Calculated properties

K2HgSnTe4 (I-42m) was studied in HSE, where its calculated min. direct gap equals 1.47 eV.
Within HSE, SrGe(AsO4)2 (C2/m) is found to have a calculated min. direct gap of 5.16 eV, a density of 4.55 g cm⁻³ and an energy relative to the most stable decomposition products of 24 meV atom⁻¹.
Cs2ThF6 (Imm2) was studied in HSE, where its calculated min. direct gap equals 7.54 eV and its density equals 4.61 g cm⁻³.
Within HSE, TlSrTaO4 (Cmcm) is found to have a calculated min. direct gap of 3.73 eV, a density of 8.53 g cm⁻³ and an energy relative to the most stable decomposition products of 102 meV atom⁻¹.